DFT results

PBEsol gives the (001) surface plane of MgB4 (magnesium tetraboride) (#62) (film thickness 14.8 Å) a workfunction of 3.86 eV.